[GGA-PBEsol] δ′-NbN [P63/mmc], (10-10) surface, 5.1 Å film: E_surf = 2.48 J/m2